Calculated properties

zinc blende TcN
functional: HSE06 with spin-orbit coupling
minimum direct gap minus fundamental gap from HSE06 with spin-orbit coupling: 0.37 eV
SOC-induced band gap narrowing (HSE06): 0.08 eV

Cs4MgBi2 (space group #14)
functional: HSE06 with spin-orbit coupling
minimum direct gap minus fundamental gap from HSE06 with spin-orbit coupling: 0.00 eV
SOC-induced band gap narrowing (HSE06): 0.33 eV